Simulation summary

At the GGA-PBEsol level, Zr2PdSe6 (C2/m) shows a volume of 21 A^3/atom.
At the GGA-PBEsol level, HgGeS (P3m1) (remark: without LO-TO splitting) shows a highest-frequency Γ mode without LO–TO splitting of 374 cm^-1.
At the HSE06+D3 level, Al$_{5}$Ga$_{2}$InSe$_{4}$Te$_{4}$ (Pm) shows a density ρ of 4.377 g cm⁻³, a mean distance to the closest neighbouring atom of 2.553 Å, a cell parameter a of 6.817 Å, a b lattice parameter of 3.941 Å, a lattice parameter c of 17.31 Å and a β (conventional cell) of 97.46 degrees.
At the GGA-PBEsol level, SrSn$_{2}$Te$_{3}$ (strontium tin telluride) (Immm) shows a volume of 33 A^3/atom.
According to r²SCAN, the intermetallic Nb$_{2}$PtGa$_{3}$ (10-10) surface (P6$_{3}$/mmc) (d$_{slab}$ = 4.5 Å) has a work function Φ of 4.2 eV.
At the TM level, the (100) surface of Sc2PdSi2 (P4/mbm) (6.3 Å film) shows a near-Fermi-level density of states (DOS, window half-width ≈ 0.2 eV) of 0.767 states/eV per atom.
According to r²SCAN, Sc substituting for Hf in HfTiNiSi2 (I-4m2) (1 in 5) has a cell parameter a of 3.809 Å, a lattice parameter c of 10.55 Å, a ⟨d⟩ from the doped site to its 16 NNs of 3.092 Å and a relative change in volume per atom of 0.517 %.
According to vdW-DF3-opt2, a (110) slab of intermetallic ScAg$_{8}$Zn$_{2}$ (≈8-Å-thick layer with the outermost Ag substituted by Au, indices in the ordered crystal's lattice basis) has a calculated electronic band gap of 0.0 eV.
At the GGA-PBEsol level, intermetallic Ta$_{3}$TiNb$_{10}$Pd$_{2}$ (Pmmm) shows a calculated electronic band gap of 0.0 eV.
At the SevenNet-l3i5 (machine-learned potential) level, a F atom occupying an O lattice site (next to 1 Ga and 2 Ta) in gallium tantalate (Cmmm) (substituted fraction x = 1/16) shows a substitution energy E$_{sub}$ of -0.2 eV.
According to r2SCAN+rVV10, a Mg atom occupying a Li lattice site in BaHLiO (P4/nmm) (substituted fraction x = 1/8) (remark: doubtful) has a total spin magnetic moment of the cell of 0.185 Bohr magnetons and a max. atomic spin moment m$_{s}$ of 0.006 Bohr magnetons.
According to MACE-MPA-0+D3(BJ) (machine-learned potential), a Sb atom occupying a Sn lattice site (site 2 of 2) in PtS$_{3}$Se$_{3}$Sn$_{2}$ (P3m1) (substituted fraction x = 1/8) has a substitution energy E$_{sub}$ of 0.8 eV.
At the N12 level, S substituting for O (site 1 of 4) in MgW2O6 (Pmn21) (1 in 24) shows a near-Fermi-level density of states (DOS, window half-width ≈ 0.4 eV) of 0.347 states/eV per atom.
At the GGA-PBEsol level, P substituting for N in Ga7N3As4 (R3) (1 in 6) shows a substitution energy E$_{sub}$ of -0.2 eV.
According to HSE, a neutral vacant Al site in InAlO$_{2}$ (indium aluminum oxide) (R-3m) (28-atom supercell) has a calculated occupied-unoccupied gap of 0.000 eV.
At the HSE level, a neutral Mo-on-Nb antisite in NbMo7 (R-3m) (32-atom cell, Mo-rich) (remark: doubtful: it includes the strain energy of another functional's geometry) shows an E$_{form}$ of 0.1 eV.
According to HSE, the molybdenum diarsenide (1 0 0) surface (Cmc2$_{1}$) (d$_{slab}$ = 9.7 Å) (remark: doubtful: it includes the strain energy of another functional's geometry) has a surface energy of 2.1 J/m².
According to TM, intermetallic V$_{2}$FePt$_{6}$ (P-62m) (remark: not the ground state) has a near-Fermi-level density of states (DOS, window half-width ≈ 0.2 eV) of 0.728 states/eV per atom, a degree of spin polarisation around E$_{F}$ of -1.65 % and a max. atomic spin moment m$_{s}$ of 2.960 Bohr magnetons.
At the DFT-LDA level, the (0 1 0) surface plane of Ca$_{3}$Al$_{2}$Si$_{2}$ (calcium aluminum silicide) (Immm) (d$_{slab}$ = 4.5 Å) shows a near-Fermi-level density of states (DOS, window half-width ≈ 0.2 eV) of 0.984 states/eV per atom.
According to AM05, F substituting for O in La2BiO2 (I4/mmm) (1 in 10) has a near-Fermi-level density of states (DOS, window half-width ≈ 0.4 eV) of 0.174 states/eV per atom.
According to r²SCAN, the (110) surface of Co2ZnAl3 (P4/mmm) (8.1 Å film) has a mean distance to the closest neighbouring atom of 2.466 Å, a film thickness (nucleus to nucleus) of 6.750 Å and a shortest nearest-neighbor distance of 2.387 Å.
According to AM05, a Cd atom occupying an In lattice site (site 2 of 2) in KScIn$_{2}$Br$_{6}$ (potassium scandium indium bromide) (R3) (substituted fraction x = 1/6) has a substitution energy E$_{sub}$ of 1.1 eV.
According to HSE12s, intermetallic ZrRuNiIn (F-43m) has a near-Fermi-level density of states (DOS, window half-width ≈ 0.2 eV) of 0.613 states/eV per atom and an average v$_{F}$ of 4.418 10⁵ m/s.
According to HSE, intermetallic La$_{2}$CuSn$_{6}$ (Amm2) (remark: doubtful) has a near-Fermi-level density of states (DOS, window half-width ≈ 0.2 eV) of 0.172 states/eV per atom.
At the HSE level, an As atom occupying a Ge lattice site (next to 4 Pt) in Ti$_{4}$Pt$_{3}$NiGe$_{4}$ (titanium platinum nickel germanide) (Amm2) (substituted fraction x = 1/8) (remark: doubtful: it includes the strain energy of another functional's geometry) shows a substitution energy E$_{sub}$ of 0.6 eV.
At the HSEsol level, As$_{2}$CuFeO$_{6}$ (R3) (remark: doubtful) shows a total magnetic moment per atom of 0.3 μB/atom.
According to r²SCAN, the intermetallic CaYPt$_{4}$Sn$_{2}$ (11-20) surface (P-6m2) (d$_{slab}$ = 11.3 Å) has a surface energy of 1.2 J/m².
At the OFR2 level, a neutral vacant Si site (4-fold site) in La$_{2}$Ni$_{4}$GaSi$_{3}$ (lanthanum nickel gallium silicide) (P-4m2) (30-atom supercell) shows a near-Fermi-level density of states (DOS, window half-width ≈ 0.4 eV) of 0.770 states/eV per atom.
At the HSE level, CaY$_{2}$Te$_{3}$ (calcium yttrium telluride) (P-3m1) shows a near-Fermi-level density of states (DOS, window half-width ≈ 0.4 eV) of 0.340 states/eV per atom.
At the DFT-LDA level, the (11-20) surface plane of PbSn$_{2}$S$_{3}$ (lead tin sulfide) (P-3m1) (d$_{slab}$ = 6.1 Å) (remark: doubtful: it includes the strain energy of another functional's geometry) shows a surface energy of 0.7 J/m².
According to r2SCAN+D3(BJ)-ATM, a 2D sheet of CdI2-type calcium iodide (P-3m1) (thickness 1 layer) has an E$_{vac}$ − E$_{CBM}$ of 2.7 eV.
At the mTASK level, Sb3Te2Se2 (C2/m) shows a near-Fermi-level density of states (DOS, window half-width ≈ 0.4 eV) of 0.333 states/eV per atom.